- WRu3 (Pmm2, no. 25): HISS+SOC calculated VBM–CBM gap 0.00 eV
- Ba2CdAl2O6 (C2/m, no. 12): r²SCAN (remark: without LO-TO splitting) ω_max(Γ) 924 1/cm
- Ta3TiW4 (P4/mmm, no. 123): HSE06 bulk modulus B_0 246 GPa
- Pd7Cd (Fm-3m, no. 225): r²SCAN min. optical phonon freq. at Γ (imag. as negative) 91.30 1/cm
- MgZn5S5Se (P3m1, no. 156): PET-MAD-S 1.6 (machine-learned potential) isotropic shear modulus μ (Hill approximation) 30.20 GPa, Young's modulus (Voigt–Reuss–Hill average) 79.11 GPa, stiffness matrix element C11 112.5 GPa, stiffness matrix element C12 52.63 GPa, stiffness matrix element C13 40.92 GPa, stiffness matrix element C33 129.2 GPa
- TiSiO4 (F-43m, no. 216): PBEsol average electron effective mass 3.62 m₀
- CeTeCl (P4/nmm): PBEsol average DOS within approximately ±0.2 eV of the Fermi level 2.868 states/eV per atom, spin polarization near E_F 98.51 %, max. atomic spin moment m_s 0.951 μB
- Ba4Hf3O10 (I4/mmm, no. 139), under 2 GPa pressure: AM05 calculated direct band gap 3.763 eV